SiH2OCH(CH3)2 on the silicon-terminated (021) surface of C49-phase TiSi2 (lattice parameters a < c < b)
functional: RPBE//rev-vdW-DF2
remark: the same calculation in rev-vdW-DF2 missed its lab check
formation energy ΔEf with respect to gaseous CH4, H2O, SiH4 and H2: 1.82 eV

elementary step *Al(CH3) + *H → *Al + *CH4 over Co(0001)
functional: optB88-vdW//rev-vdW-DF2
remark: this method puts whole depositions too far uphill
reaction energy relative to isolated adsorbed species, without coadsorbate interactions: 0.68 eV

intermediate species in In–P bond rupture via HBr attack on In(OH)2(H2O)-PH2 (a molecular model of InP) in aqueous medium, 3 further explicit waters, etchant at 1 mol/L, its parts already together, a path on which the metal first binds the new group; at this point: with the bond whole and a new group other than water on the metal
functional: B3LYP-D4/C-PCM
length of the In–P bond to the leaving group: 2.503 Å
new In–Br bond length: 2.587 Å
angle between the newly formed bond and the leaving-group bond: 122 degrees

wurtzite AlN with 16.7% B on the cation sublattice, (0001) film under +3% biaxial strain, one quasirandom Al40B8N48 supercell, lowest of the unconstrained polarization-reversal paths found, 48 f.u. reversed
functional: r²SCAN+rVV10
remark: not checked against measurements
polarization reversal barrier: 71.3 meV per formula unit

gas-phase dissociative ionization e⁻ + Hf(CH2SiMe3)Cl3 → HfCl3⁺ + CH2SiMe3 + 2 e⁻
functional: r²SCAN-D4//ωB97X-D3(BJ)
remark: not checked against measurements
reaction threshold energy from thermochemistry at 0 K: 11.14 eV

[Cu(NH3)2(H2O)4]²⁺ = [Cu(NH3)2(OH)(H2O)2]⁺ + H2O + H⁺ (aqueous)
functional: ωB97M-V/SMD//B3LYP-D4 with no outer waters and a literature proton hydration energy
remark: this method missed its lab check; the method's mean absolute error on like measurements is 4.1 log units
ionisation constant pKa at 25 °C: 6.0
ΔrG° at 25 °C: 34.4 kJ mol⁻¹

Ir(CH2CHCH)(CO)3 adsorbed on Si-terminated IrSi(011) (axes b < a < c)
functional: rev-vdW-DF2
remark: some starts fell apart, so it may be short-lived
net adsorbate charge (Bader partitioning of the electron density): -1.04 e
ΔWF on adsorption, 1.57 nm² per adsorbate: -0.02 eV
wavenumber of the stiffest harmonic adsorbate mode: 3037 1/cm

amorphous SiO2 with 4.1 Si-CH3 per nm², etch step (*O)3Si(CH3) + HF(g) + H2O(g) → (*O)3SiF + CH4(g) + H2O(g) (HF replacing CH3, with H2O as the proton's relay), reactant-state bonds at one Si centre: r(Si–O) = 1.62/1.64/1.67 Å, r(Si–C) = 1.85 Å, cell area = 1.45 nm²
functional: r²SCAN+rVV10
remark: not checked against measurements; one patch of a glass that a learned potential made; one site of one small amorphous model
combined adsorption energy of the two reactant molecules before reaction (negative = exothermic): -1.03 eV

CHCCC adsorbed on the Mo(110) surface
functional: optB88-vdW//rev-vdW-DF2
remark: the same calculation in rev-vdW-DF2 missed its lab check
E_form using CH4 gas and H2 gas as references: 3.73 eV

isolated neutral Mg–Ni diatomic system, lowest potential curve found, separated-atom asymptote set to zero
functional: scalar-relativistic MP2
remark: not checked against measurements; far from CCSD(T), as second order isn't enough
two-body interaction energy at 2.2 Å separation: -2.219 eV

InAs (indium monoarsenide), tin replacing indium (SnIn), defects of charge +1 at 1 × 10²⁰ cm⁻³, no scattering by free electrons or holes
functional: HSE06 (partly with r²SCAN force constants) + T-matrix and Boltzmann transport
remark: the same calculation in r2SCAN missed its lab check on dopants that give free carriers; the defect's scattering is probably a little low
drop in κ_lat at T = 300 K: 7.4 %
defect-induced thermal resistivity at 300 K: 2.9 m K/kW

the gas-phase dissociative ionization e⁻ + TaCl5(NCMe) → TaCl5 + MeCN⁺ + 2 e⁻, NCMe: acetonitrile
functional: r²SCAN-D4//ωB97X-D3(BJ)
remark: not checked against measurements
reaction threshold energy from thermochemistry at 0 K: 12.53 eV